1. C transport along the (11$\bar{2}$4)/[1$\bar{1}$00] symmetric tilt grain boundary in hexagonal close-packed Ru: DFT (PBEsol) (remark: the same calculation in r2SCAN missed its lab check) relative energy of substitutional C, referenced to the most stable C state there 1.22 eV, energy of the C interstitial relative to the lowest-energy C configuration there 0.00 eV
2. a-InGaZnO (In:Ga:Zn = 2:1:1), O atom (neighbours Zn at 1.90 Å (which has 3 O), In at 2.11 Å (6 O), In at 2.16 Å (3 O); 2.75 Å from the defect) at an O vacancy with one H 2.3 Å away (charge -1; as H on metal; the missing O was bonded to 1 In, 1 Ga and 1 Zn; the metals nearest to the vacant site are Ga at 1.6 Å, In at 1.8 Å, Zn at 2.6 Å, Zn at 2.9 Å and Ga at 3.4 Å): r2SCAN ΔSCF (remark: not checked against measurements; a learned potential made the glass; metals trap two of the electrons, and in HSE06 such forms are almost never as stable as charge +1; without the cell's charged background, about 0.2 eV higher per unit of positive charge) O 1s XPS binding energy shift vs. the mean over O atoms in the defect-free film -0.93 eV
3. wurtzite gallium nitride (space group P6$_{3}$mc), In substitutional on Ga paired with the F interstitial, charge -1, atom: F with 5 Ga at 2.00 to 2.59 Å, 6 N at 2.32 to 2.46 Å and 1 In at 2.48 Å, part of the defect: HSE06 ΔSCF on r2SCAN geometries (remark: such values missed their lab check, which had only other elements) ΔE$_{B}$(F 1s) relative to F_N (q = +2) -3.60 eV
4. Pt_i in amorphous HfO$_{2}$, charge state +4, E$_{F}$ at midgap, averaged over the lowest-energy site of each cell: PBEsol on r2SCAN geometries (remark: not checked against measurements; a learned potential made the glass; the glass settled further in some cells) incorporation energy with respect to bulk Pt 5.51 eV, solution energy with a gas-phase Pt atom as reference -0.91 eV
5. hydroxylated ($\bar{1}$11) surface of monoclinic HfO$_{2}$ (2.3 terminal OH/nm², 2.3 bridging OH/nm², 2.3 H$_{2}$O/nm²), C atom (bonded to 2 H, N and C; one of 4 alike) of intact adsorbed Hf(NEtMe)4, surface concentration Γ = 0.76 nm⁻²: r2SCAN ΔSCF on r2SCAN+rVV10 geometries (remark: not checked against measurements; at best metastable, as a reacted form is lower; a bond of the surface opens) shift in C 1s core binding energy relative to carbon attached to 2 H, N and another C in Hf(NMeEt)4 gas -0.81 eV, initial-state C 1s binding-energy shift with respect to C bonded to 2 H, N and C in the gas-phase Hf(NEtMe)4 molecule 0.31 eV, final-state part of the C 1s CLS vs. C bonded to 2 H, N and C in gas-phase TEMAH -1.12 eV
6. a single Al adatom on Cu(110) under 1.5% of biaxial compression: transition-state theory on RPBE with r2SCAN+rVV10's prefactor (remark: not checked against measurements) rate constant k$_{hop}$(25 °C) per path, easiest direction 5.6e+08 s⁻¹, rate constant k$_{hop}$(100 °C) per path, easiest direction 3.3e+09 s⁻¹, rate constant k$_{hop}$(250 °C) per path, easiest direction 2.5e+10 s⁻¹, rate constant k$_{hop}$(400 °C) per path, easiest direction 7.5e+10 s⁻¹
7. P at the coincidence interface of Cu(111) with C-terminated 3C-SiC(-1-1-1), substituting on the most open Cu site, one solute atom per 0.72 nm², matched at 13:9 surface cells, rotated by 13.9°, SiC strained by -1.4% and -1.4%: DFT (r2SCAN) (remark: not checked against measurements; an idealized interface, with no sites tried inside the SiC) E$_{seg}$ vs. substitutional solute in bulk Cu (E$_{seg}$ < 0: segregation favored) 0.00 eV
8. gas-phase dissociative ionization e⁻ + Mg(NH2)(NHtBu) → Mg(NHtBu) + NH2⁺ + 2 e⁻: r2SCAN-D4//ωB97X-D3(BJ) (remark: not checked against measurements) thermochemical reaction threshold ΔE(0 K) 14.44 eV
9. bare AlN(10-10), gain peak (mostly the antisymmetric C-H stretch of CH3 bonded to N; the 3rd highest in wavenumber of 4 such) in the infrared difference spectrum (after less before, reacting groups only, field normal to the surface, 20 cm-1 line width) of the step Hf(NMe2)4 → Hf(NMe2)3* + NMe2*, 0.9 nm² cell: r2SCAN+rVV10 (remark: not checked against measurements; the product may have lower forms) IR band strength gained per cell, quoted for a single line with the same peak height 41 km/mol
10. zinc-blende GaP (space group F-43m), Te on P's site next to a vacancy of Ga, in its lowest form at each charge: hybrid DFT (HSE06) (remark: not checked against measurements) charge-state -2 relaxation volume, Fermi level pinned to the valence band edge -1.3 Å3, trace of the relaxation volume tensor for q = -2, E$_{F}$ at the CBM 5.2 Å3, strain derivative of the defect formation energy, dE_f/dε, for biaxial tension in the (001) plane, q = -2, E$_{F}$ at the VBM 8 meV/%, rate of change of the formation energy with uniaxial-stress tensile strain along [110], q = -2, Fermi energy at the valence band edge, lowest value over orientations -7 meV/%, strain coefficient of the formation energy (tension positive) for uniaxial loading along [110] with free lateral relaxation, most positive over orientations, charge -2, Fermi level at E$_{V}$ 15 meV/%
11. H$_{2}$O$_{2}$ + SiF$_{2}$(OH)$_{2}$ reaction yielding H$_{2}$O + SiF$_{2}$(OH)(OOH) in water, in pure water, 1 M undissociated molecules, continuum solvation only: LC-ωPBE-D3(BJ)/SMD//B3LYP-D4 (remark: checked against only a few measurements) reaction free energy at 25 °C 38.4 kJ mol⁻¹
12. InGaZnO$_{4}$:Br (R3m, 2.78% substitution on the O site, [Br] = 1.4×10²¹ cm⁻³), Ga and Zn in different layers, q = 0 dopant with periodic images, nearest neighbors 1 Ga and 3 Zn, r2SCAN lattice of the undoped host, site point group m, no SOC: LAK on r2SCAN geometries (remark: the same calculation in HSE06 missed its lab check) Fermi level relative to the valence band maximum 3.464 eV, doping-induced increase in optical bandgap 1.497 eV, conduction-electron optical mass m$_{opt}$ 0.465 m₀, unscreened plasma energy ħω_p 2.01 eV
13. aqueous HF$_{2}$⁻-induced Ge–Ge bond cleavage in Ge(OGeH$_{3}$)$_{2}$(GeH$_{3}$)–GeH$_{3}$, a cluster model for germanium beneath its native oxide, 3 additional explicit water molecules, 1 M etchant, direct pathway without adduct formation: ωB97M-V/SMD//B3LYP-D4 (remark: this method missed its lab check) reactant-complex free energy at 25 °C, referenced to the free reactants 23.4 kJ mol⁻¹, relative Gibbs free energy of INT1 vs. separated reactants (bond cleaved, new group bound to the central atom, 25 °C) 102.6 kJ mol⁻¹, free energy of the second transition state (Ge–F bond formation and hydrogen transfer) with respect to the isolated reactants at 25 °C 114.9 kJ mol⁻¹, relative Gibbs energy ΔG of INT2 (bond cleaved, incoming group bound to the central atom, 25 °C, separated reactants as zero) 108.5 kJ mol⁻¹, G(product complex) − G(separated reactants) at 25 °C -10.2 kJ mol⁻¹
14. hydrogen-terminated germanium (110) with one Ge-H bond per top-layer atom, etch step (*Ge)(*GeH)2Ge(OH) + H2O(g) + NH3(g) → (*Ge)(*GeH)Ge(OH)2 + *GeH2 + NH3(g) (H2O breaking the Ge-Ge chain bond, with NH3 as the proton's relay), computational cell spanning 1.36 nm² in the surface plane: r2SCAN+rVV10 (remark: not checked against measurements) energy of co-adsorption of both molecules prior to reaction (exothermic negative) -0.89 eV, ΔE (separated reactants → separated products) 0.88 eV, reaction energy ΔE$_{r}$ (free reactants to adsorbed products, desorption excluded) 0.67 eV, E$_{des}$ of the gaseous product 0.21 eV
15. bare Ir(111), ordered monolayer of the alkyne C10H18 (R-C≡CH → RCC* + ½ H2, R = octyl): optB88-vdW on rev-vdW-DF2 geometries (remark: not checked against measurements; a thicker slab probably binds a little more strongly; a small difference, which magnifies errors) incremental reaction energy per added molecule (3.93 → 4.49 nm⁻², negative if exothermic) -2.1 eV, incremental reaction energy per added molecule (4.49 → 5.24 nm⁻², negative if exothermic) -0.8 eV
16. alpha-quartz SiO2 (space group P3221), As on Si's site next to Mg on Si's site, in its lowest form at each charge: hybrid DFT (HSE06) (remark: not checked against measurements) E(0/-) - E$_{VBM}$ 2.17 eV, rate of change with pressure of E$_{T}$ − E$_{V}$ for the (0/-1) level -55 meV/GPa, shift per unit pressure of the (0/-1) trap depth measured from the conduction band edge, E$_{C}$ − E$_{T}$ 160 meV/GPa